Calculated properties

gas-phase dissociation BCpMe2 → BCpMe + CH3
functional: PBE0-D3(BJ)//ωB97X-D3(BJ)
remark: not checked against measurements
bond dissociation energy D_0: 3.84 eV

amorphous gallium zinc oxide with an atomic Ga:Zn ratio of 1:5, O atom (bonded to 1 Ga and 3 Zn; 2.76 Å from the defect) at interstitial H (charge -1; as a hydroxyl; nearest metals Zn at 2.3 Å, Zn at 2.3 Å, Zn at 2.4 Å, Zn at 2.6 Å and Zn at 2.9 Å)
functional: HSE06 on r2SCAN geometries
remark: such values missed their lab check; a learned potential made the glass; it may ionize in a larger cell; metals trap two of the electrons, and in HSE06 such forms are almost never as stable as charge +1; includes a lasting rearrangement of the glass
¹⁷O NMR quadrupolar coupling parameter C_Q: -3.58 MHz

magnesium interstitial in amorphous WO3, Fermi level at mid-gap
functional: r2SCAN+rVV10 on r2SCAN geometries
remark: not checked against measurements; a learned potential made the glass
minimum-energy charge state q: 2 e

reaction Sc(Me-amd)Cp2* → Sc(CH3NC(CH3)NCH2)Cp2* + H* on Al/Sc-terminated Al3Sc(111) precovered with 6.9 CH3 per nm², 2.03 nm² cell, Me-amd: N,N'-dimethylacetamidinate
functional: RPBE//rev-vdW-DF2
saddle-point energy with respect to the gaseous reactant: 2.62 eV

borosilicate glass with an atomic ratio B:Si = 4:15 (modeled as Si30B8O72), one NH3 molecule, at one cell's bottleneck, in a ring of 8 Si, 2 B and 10 O atoms, centred 2.02 Å from the nearest atom of the undisturbed glass, closest contact H to O 2.28 Å, at the transition state
functional: r2SCAN+rVV10
remark: the glass is a bond-switching model
guest harm. vib. freq. (highest, glass fixed): 3590 1/cm
rigid-host harmonic frequency ω of guest mode 2 (in descending order of frequency): 3560 1/cm
3rd largest harmonic wavenumber of the guest species with the host immobilized: 3450 1/cm
guest harm. vib. freq. (4th highest, glass fixed): 1650 1/cm
guest harm. vib. freq. (5th highest, glass fixed): 1630 1/cm
guest harm. vib. freq. (6th highest, glass fixed): 1130 1/cm

amorphous In-Zn oxide (In:Zn = 5:1), O atom (of a hydroxyl; neighbours In at 2.17 Å (which has 5 O), In at 2.30 Å (5 O), In at 2.36 Å (5 O); H at 0.970 Å; 0.97 Å from the defect) at two interstitial H from a split H2 (charge 0; as one H on metal and a hydroxyl; the metals nearest to either H are In at 1.8 Å, Zn at 2.3 Å, Zn at 2.4 Å, In at 2.8 Å and In at 2.8 Å)
functional: DFT-r2SCAN
remark: not checked against measurements; a learned potential made the glass; with the core hole its sign may differ
O 1s XPS binding energy shift (initial-state approximation) referenced to the mean of all O sites in the defect-free film: 1.50 eV
change in the atom's initial-state O 1s binding energy on introducing the defect: 1.85 eV

amorphous gallium zinc oxide with an atomic Ga:Zn ratio of 1:1, O atom (bonded to 2 Ga and 1 Zn; 3.20 Å from the defect) at an O vacancy (charge 0; the missing O was bonded to 2 Ga and 1 Zn; nearest metals Ga at 1.6 Å, Zn at 1.7 Å, Ga at 2.8 Å, Zn at 3.0 Å and Ga at 3.2 Å)
functional: DFT-r2SCAN
remark: such values missed their lab check; a learned potential made the glass
¹⁷O NMR quadrupolar coupling parameter C_Q: 5.43 MHz
EFG asymmetry parameter η: 0.60

amorphous In-Ga-Zn oxide (In:Ga:Zn = 4:1:1), O atom (bonded to 3 In and 1 Zn; 2.65 Å from the defect) at interstitial H (charge +1; as a hydroxyl; nearest metals In at 2.7 Å, Zn at 2.7 Å, Zn at 2.8 Å, In at 2.8 Å and In at 2.9 Å)
functional: LAK on r2SCAN geometries
remark: such values missed their lab check; a learned potential made the glass
¹⁷O NMR quadrupolar coupling parameter C_Q: 3.17 MHz

bare anatase-phase TiO2 (101) substrate, Cl atom (bonded to Ti of the surface) of reacted SiHCl3 (split into Cl2HSi (on O and Ti) and Cl (on Ti)), coverage 0.86 per nm²
functional: r2SCAN ΔSCF on r2SCAN+rVV10 geometries
remark: not checked against measurements; other products may be lower
Cl 2p3/2 binding energy shift relative to Cl bonded to Si in gas-phase SiHCl3: -3.39 eV
ΔBE_initial(Cl 2p3/2) vs. Cl bonded to Si in SiHCl3(g): -1.34 eV
final-state term of ΔBE(Cl 2p3/2) vs. gas-phase SiHCl3 (reference Cl bonded to Si): -2.05 eV

HF-induced splitting of Hf(OH)3-OHf(OH)3 (HfO2 model cluster) at its Hf–O bond under aqueous conditions, 4 further explicit waters, etchant at 1 mol/L, a path on which the metal first binds the new group
functional: ωB97M-V/SMD//B3LYP-D4
remark: this method missed its lab check; includes the metal's uptake of water; the metal may hold too few waters; forms with a further bridge, which can be much lower, were left out
reactant-complex free energy at 25 °C, referenced to the free reactants: -121.2 kJ/mol
ΔG of TS1 for Hf-F bond formation at 25 °C with respect to the separate reactants: -81.6 kJ/mol
free energy of intermediate 1 (bond not yet cleaved, new ligand other than water bound to the metal) at 25 °C with respect to the separated reactants: -163.2 kJ/mol
ΔG‡ of TS2 (2 H transfers) measured from the separated reactants at 25 °C: -107.8 kJ/mol
Gibbs free energy change at 25 °C from the separated reactants to the second intermediate, with the bond intact and a new non-water ligand on the metal center: -111.4 kJ/mol
Gibbs free energy of TS3 (Hf-O bond cleavage) relative to the separated reactants at 25 °C: -108.7 kJ/mol

a-In–Ga–Zn–O with cation ratio In:Ga:Zn = 2:1:2, Ga atom (neighbours O at 1.84, 1.85, 1.86 and 1.98 Å; nearest metal In at 2.99 Å; 2.72 Å from the defect) at interstitial H (charge +1; as a hydroxyl; nearest metals In at 2.6 Å, In at 2.7 Å, Ga at 2.7 Å, In at 2.8 Å and In at 3.0 Å)
functional: LAK ΔSCF on r2SCAN geometries
remark: not checked against measurements; a learned potential made the glass; without the cell's charged background, about 0.2 eV higher per unit of positive charge
EB(Ga 2p) − ⟨EB(Ga 2p, defect-free film)⟩: 0.38 eV

HF-induced rupture of the Si–Si bond in the model silicon cluster Si(SiH3)(OH)2-SiH3 in water with HCl present, 3 further explicit waters, etchant at 1 mol/L, its parts already together, associative path
functional: r2SCAN-D4/SMD//B3LYP-D4
remark: this method missed its lab check
reactant-complex free energy at 25 °C, referenced to the free reactants: 11.4 kJ/mol

ZrSiO4 (space group I41/amd), Ru at an interstitial site
functional: G0W0 from r2SCAN + r2SCAN relaxation energies
remark: a lower state may be missing; less sure for a partly filled d or f shell; the host's gap may be too narrow; not converged with the cell's size; not checked against measurements
charge-state transition level (0/2−) referenced to the VBM: 5.35 eV

wurtzite AlN (space group P63mc), Al-site Ag, charge +1, spin 3/2, about C3v symmetry, nucleus: Al with 4 N at 1.87 to 1.89 Å, 3.17 Å from the atom with the most spin, mean of 6 alike
functional: PBEsol on HSE06 geometries
²⁷Al CQ: -2.82 MHz
Voronoi spin population of the atom: 0.007 electrons

clean MgO(100) slab, N atom (bonded to 2 C and Si, and to Mg of the surface; one of 2 alike) of intact adsorbed SiMe2(NMe2)2, coverage 0.71 per nm²
functional: PBEsol ΔSCF on r2SCAN+rVV10 geometries
remark: its lab check passed, but had no case like this
BE(N 1s) relative to E_vac of the surface prior to adsorption (single-line experimental calibration): 404.07 eV

C2H6 surface species on a NiAl(100) slab with aluminum termination
functional: detailed balance with unit sticking on optB88-vdW//rev-vdW-DF2
remark: the same calculation in rev-vdW-DF2 missed its lab check on binding energies
lg(k_des/s⁻¹) at T = 200 °C: 11.4
lg(k_des/s⁻¹) at T = 300 °C: 11.6
lg(k_des/s⁻¹) at T = 400 °C: 11.8

gaseous Pt(MeCp)HMe2, name: hydridodimethyl(methylcyclopentadienyl)platinum
functional: G0W0@ωB97X-D3(BJ)//ωB97X-D3(BJ)
remark: not checked against measurements
IE of occupied level 13, numbered from the top with degenerate levels merged: 14.6 eV
IE of occupied level 14, numbered from the top with degenerate levels merged: 14.9 eV
IE of occupied level 15, numbered from the top with degenerate levels merged: 17.1 eV
IE of occupied level 16, numbered from the top with degenerate levels merged: 17.9 eV
IE of occupied level 17, numbered from the top with degenerate levels merged: 18.3 eV
IE of occupied level 18, numbered from the top with degenerate levels merged: 21.1 eV

MoOCl4* ⟶ MoOCl3* + Cl* on a 7.4 nm⁻² Cl-precovered, Si-terminated Mo3Si(110) surface, 1.35 nm² cell
functional: optB88-vdW//rev-vdW-DF2
remark: the same calculation in rev-vdW-DF2 missed its lab check on clean surfaces' barriers; the layer rearranges into a higher form than its reference, and a lower one may exist; any barrier to entering the layer is left out; only an estimate, as no saddle converged
saddle-point energy with respect to the gaseous reactant: 0.20 eV

HfOF2 in amorphous form, reaction Hf* + 4 F* + 4 Ga(NMe2)3(g) → Hf vacancy + Hf(NMe2)4(g) + 4 GaF(NMe2)2(g) at a top Hf atom (originally bonded to 6 F), 1.39 nm² cell
functional: r2SCAN+rVV10
remark: this method missed its lab check on which materials etch; one site of one small amorphous model
overall reaction energy per atom removed: 4.79 eV

amorphous SnO2 network, reaction Sn-O + HBr → Sn-Br + H-O of one molecule with one Sn-O bond, at one 2.17 Å bond picked as typical, with the attacked Sn bonded to 6 O, and the leaving O to 3 Sn at angles of 101° and 106° to the bond, in the product
functional: r2SCAN+rVV10
remark: a learned potential made the glass; other bonds change too; the molecule falls apart with no barrier
Sn(attacked)–O(leaving) distance: 3.12 Å
Sn–Br distance (attacked atom to the molecule's Br): 2.59 Å
distance between the Br of the molecule and the transferred H: 3.34 Å
separation between the departing oxygen and the hydrogen being transferred: 0.99 Å

GaAs (110) surface, bare before adsorption, with 5.9 × 10¹⁴ Br atoms/cm² adsorbed, reaction HBr(g) → Br(surface) + 1/2 H2(g), 1.35 nm² cell
functional: r2SCAN+rVV10
remark: this method missed its lab check on metals; a rebuilt layer, which a real surface needn't reach
average reaction energy from zero to this coverage: -1.20 eV

bare diamond(100) with an (2×1) reconstruction of symmetric dimers, N atom (in C4H12NSi; bonded to 2 C and Si) of reacted SiMe3(NMe2) (split into C4H12NSi (on C) and CH3 (on C)), coverage 0.99 per nm²
functional: HSE06 ΔSCF on r2SCAN+rVV10 geometries
remark: its lab check passed, but had no case like this; other products may be lower
BE(N 1s) relative to E_vac of the surface prior to adsorption (single-line experimental calibration): 404.04 eV

thermal ALD cycle [RhCl(PF3)2]2/purge/O3/purge/H2/purge for Rh growth on Rh(100), doses: 10 Pa for 2 s then 100 Pa for 10 s then 100 Pa for 10 s, with 5 s purges
functional: a mean-field microkinetic model on RPBE//rev-vdW-DF2 (worse than guessing on published processes)
remark: this model missed its lab check; saturation is unsure, as dense layers rebuild the surface; near this end, the outcome rests on a by-product's vapour pressure, which is very unsure
maximum deposition temperature within the ALD window, scanned from 50 to 400 °C: 350 °C

amorphous Ga-Zn oxide (Ga:Zn = 2:1), Ga atom (bonded to 4 O and 1 H; to 5 O without the defect; 1.90 Å from the defect) at an O vacancy holding one H (charge -1; as H on metal; the missing O was bonded to 2 Ga and 2 Zn; nearest metals Ga at 1.6 Å, Ga at 2.1 Å, Zn at 2.4 Å, Zn at 3.3 Å and Zn at 3.4 Å)
functional: LAK on r2SCAN geometries
remark: such values missed their lab check; a learned potential made the glass; metals trap two of the electrons; includes a lasting rearrangement of the glass
⁷¹Ga NMR quadrupolar coupling parameter C_Q: -23.1 MHz